crystal; system; functional; remark; out-of-plane IR intensity per cell [km/mol]
amorphous HfO2 with 6.7 F per nm²; band of the Hf-F stretch of F bonded to two Hf (3 modes per cell), 1.2 nm² cell; PBEsol; "not checked against measurements; one small patch, and a learned potential made the glass; less sure, as it couples to atoms that were held"; 55